DFT results

| Compound | System | Method | Remark | Free-surface segregation energy (interstitial, bulk Cu reference, solute on the BN fracture face, negative = binding) [eV] |
|---|---|---|---|---|
| hydrogen at the coherent interface between copper (111) and bilayer hexagonal BN | area per solute 0.66 nm², supercell with 1:1 surface cells, rotation angle 0°, in-plane strains in BN of 0.7% and 0.7% | r²SCAN+rVV10 | not checked against measurements; an idealized interface, with no sites tried inside the BN; may not be fully relaxed; includes a transfer of charge that parted faces wouldn't have | 1.83 |